Computed values

Compound, Space group, Case, Functional, Remark, Defect formation energy [eV]
VWN2, Imm2, "neutral N-site vacancy, 32-atom supercell, referenced to the pure elements", PET-OMAD-S (machine-learned potential), -, 2.3
Cu2O, R-3m, "neutral O-site vacancy, supercell of 24 atoms, under oxygen-rich conditions", LDA, doubtful: it includes the strain energy of another functional's geometry, 3.7
δ3-MoN, -, "neutral O interstitial defect, supercell of 32 atoms, under molybdenum-rich conditions", LDA, doubtful: it includes the strain energy of another functional's geometry, 3.5
ZrTiSi4, Amm2, "neutral Zr self-interstitial, 30-atom supercell, referenced to the pure elements", optB88-vdW, doubtful: it includes the strain energy of another functional's geometry, 6.0
SiGe, Imm2, "neutral antisite Ge on the Si sublattice, Si-rich chemical potentials, 32 atoms per supercell, biaxial ε∥ = -1.2% in (110)", PBE, -, -0.1
Si3C, P-4m2, "neutral Si interstitial, 32-atom cell, Si-rich", r2SCAN, doubtful: it includes the strain energy of another functional's geometry, 1.9
BiSb3Se3Te3, Pm, "neutral Bi interstitial, 40-atom cell, from the pure elements", PBE+D3(BJ), doubtful, 2.1
SnGeSi2C4, Pm, "neutral C-site vacancy (next to 1 Ge, 1 Si and 2 Sn), 32-atom supercell, referenced to the pure elements", PET-MAD-S 1.6 (machine-learned potential), -, 0.6